Computed values

ordered W₀.₅Mo₀.₅S₀.₅Te₁.₅ [#156], under uniaxial strain of -1.2% in the [11̄00] direction / rVV10 / lattice constant a: 3.469 Å / lattice constant c: 13.80 Å / density: 7.962 g/cm³ / mean distance to the nearest neighbour: 2.657 Å / shortest distance from Te to its first shell of neighbours: 2.743 Å / longest distance from Te to its first shell of neighbours: 2.767 Å